Calculated properties

Si2 W1 (I4/mmm, tetragonal), isolated 1.14 nm thick (110) slab, 5-atomic-layer-thick film | PBEsol + non-self-consistent spin-orbit coupling on rescaled r²SCAN geometries | electronic density of states at the Fermi energy, N(EF): 0.455 states/(eV atom)
Al1 Mo3 (Pm-3n, cubic), random distribution of molybdenum vacancies, defect-to-lattice-site ratio 3.1:100, corresponding to 4% of the molybdenum positions | r²SCAN on PBEsol geometries | electronic density of states at the Fermi energy, N(EF): 0.42 states/(eV atom)
N1 W2 (I4_1/amd, tetragonal), random distribution of tungsten vacancies, defect-to-lattice-site ratio 6.2:100, corresponding to 9% of the tungsten positions | DFT (PBEsol) | electronic density of states at the Fermi energy, N(EF): 0.41 states/(eV atom)
Au (Fm-3m, cubic), isolated 0.44 nm thick (110) slab, 3-atomic-layer-thick film | PBEsol + non-self-consistent spin-orbit coupling on rescaled r²SCAN geometries | electronic density of states at the Fermi energy, N(EF): 0.349 states/(eV atom)